Simulation summary

1. Cd<sub>3</sub>S<sub>3</sub>Te<sub>4</sub>Zn<sub>4</sub> (R3m, rhombohedral), P<sub>S</sub> (site 2 of 3), 1 out of 9: WC (remark: doubtful: it includes the strain energy of another functional's geometry) substitution energy 1.66 eV